1. Tl$_2$AgYCl$_6$ [P2$_1$/c]: r2SCAN+rVV10 electron occupation of the 6s subshell per thallium atom 2.0, occupied Tl 6s band center relative to the valence band maximum -3.18 eV, electron occupation of the 6p subshell per thallium atom 0.7, electron occupation of the 4d subshell per silver atom 9.9, occupied Ag 4d band center relative to the valence band maximum -1.43 eV, electron occupation of the 4d subshell per yttrium atom 1.6
2. RbTlCu$_2$I$_4$ [I222]: r2SCAN+rVV10 m$_e$* 2.50 m₀
3. La$_2$SnSb [Cmcm]: r2SCAN+rVV10 single-crystal elastic constant C44 16.5 GPa, single-crystal elastic constant C55 66.4 GPa, single-crystal elastic constant C66 23.0 GPa
4. BaPdAgSb2 [P4/nmm]: r2SCAN+rVV10 principal component of the electric field gradient at the barium site -0.30 ×10²¹ V/m², barium electric field gradient (EFG) asymmetry parameter 0.00, absolute value of the nuclear quadrupole coupling constant of barium 1.70 MHz, highest NQR transition frequency for Ba 0.848 MHz, principal component of the electric field gradient at the palladium site 1.02 ×10²¹ V/m², palladium electric field gradient (EFG) asymmetry parameter 0.00
5. BaBeBr$_4$ [Pnna]: r2SCAN+rVV10 electron DOS mass m$_{de}$ 1.3 m₀, N$_c$ at 300 K 3.7e+19 cm^-3, energy distance from the lowest conduction band to the next 0.26 eV, effective mass of holes 2.3 m₀, hole density-of-states effective mass 2.6 m₀, effective density of states in the valence band at 300 K 1.1e+20 cm^-3
6. La3Zn2Si4 [C2/m]: DFT-r2SCAN lanthanum 5d density of states at the Fermi energy per eV per lanthanum atom 0.67, lanthanum 4f density of states at the Fermi energy per eV per lanthanum atom 0.063, zinc 3d density of states at the Fermi energy per eV per zinc atom 0.009, silicon 3p density of states at the Fermi energy per eV per silicon atom 0.096
7. Na2MnF5 [P21/c]: r2SCAN+U electron DOS mass m$_{de}$ 17 m₀, N$_c$ at 300 K 1.8e+21 cm^-3, separation between the lowest conduction band and the next one of the same spin 0.12 eV, effective mass of holes 16 m₀, hole density-of-states effective mass 14 m₀, effective density of states in the valence band at 300 K 1.3e+21 cm^-3
8. Ta2V [Cmcm]: DFT-r2SCAN volume 17 Å³/atom
9. MnV$_2$Te$_4$ [C2/m]: DFT-r2SCAN ΔE$_f$ -0.6 eV/atom
10. Ca$_2$Pt$_3$AgAl$_4$ [P-4m2]: DFT-r2SCAN imaginary part of the interband dielectric function at 3 eV 4.8, imaginary part of the interband dielectric function at 5 eV 6.3
11. La$_{10}$Sb$_3$Se$_7$ [C2/m]: r2SCAN+rVV10 electron occupation of the 5d subshell per lanthanum atom 2.1, electron occupation of the 4f subshell per lanthanum atom 0.2, La 4f-band center vs. E$_F$ (occupied states) -2.19 eV, electron occupation of the 5s subshell per antimony atom 1.4, Sb 5s-band center vs. E$_F$ (occupied states) -9.41 eV, electron occupation of the 5p subshell per antimony atom 3.6
12. K$_2$AcPuO$_6$ [P2$_1$/c]: DFT-r2SCAN computed VBM–CBM gap 2.1 eV
13. SrLa$_2$P$_2$N$_6$ [P-1]: DFT-HSE06 computed VBM–CBM gap 2.9 eV
14. Rb$_2$PdBr$_2$Cl$_2$ [Cmmm]: r2SCAN+rVV10 ΔE$_f$ -1.5 eV/atom
15. Sn$_4$SeBr$_6$ [Cm]: r2SCAN+rVV10 computed VBM–CBM gap 2.0 eV
16. Sc$_8$CN$_3$S$_4$ [R-3m]: DFT-r2SCAN plasma frequency 4.21 eV, r.m.s. Fermi speed 5.65 ×10⁵ m/s, product of resistivity and mean free path 16.2 ×10⁻¹⁶ Ω m², min. plasma freq. 3.27 eV, maximum plasma frequency 4.61 eV, ρλ along the most favorable axis 13.6 ×10⁻¹⁶ Ω m²
17. Bi$_2$Cu$_2$ZrO$_4$S$_2$ [I4/mmm]: r2SCAN shifted to the HSE06 gap n$_{⊥c}$ (λ = 589 nm) 3.34, real part of the refractive index for E ∥ c at 589 nm 3.36
18. K$_4$HgNp$_3$O$_{12}$ [Im-3m], 237Np Mössbauer spectrum: DFT-r2SCAN Np isomer shift relative to NpAl$_2$ -60 mm/s
19. Rb$_2$CuCoF$_6$ [Cmmm]: DFT-HSE06 computed VBM–CBM gap 3.1 eV
20. RbSrZnF$_6$ [Imma]: DFT-HSE06 computed VBM–CBM gap 1.9 eV
21. Ge$_2$O$_3$F$_2$ [P-1]: r2SCAN + spin-orbit coupling SOC-induced valence-band spin splitting 0.00 meV, valence-band spin-splitting constant 0.00 eV Å, energy separation of the spin-split conduction bands 0.00 meV, CB spin-splitting coefficient α 0.00 eV Å
22. TlH$_2$AsO$_4$ (thallium dihydrogen arsenate) [I-42d]: DFT-r2SCAN electron occupation of the 6s subshell per thallium atom 1.9, occupied Tl 6s band center relative to the valence band maximum -2.00 eV, electron occupation of the 6p subshell per thallium atom 0.5, occupied Tl 6p band center relative to the valence band maximum -2.59 eV, electron occupation of the 1s subshell per hydrogen atom 0.4, occupied H 1s band center relative to the valence band maximum -6.81 eV
23. Ca$_3$CoScO$_6$ [R-3c]: r2SCAN + spin-orbit coupling r2SCAN+SOC band gap 2.44 eV
24. CsTl [Fddd]: r2SCAN shifted to the HSE06 gap + spin-orbit coupling n$_∞$ 4.08, ion-clamped dielectric constant 16.6, n(589 nm) 2.60, birefringence Δn at long wavelengths 0.822, birefringence (λ = 589 nm) 0.537, direct absorption edge (α = 1 μm⁻¹) 0.51 eV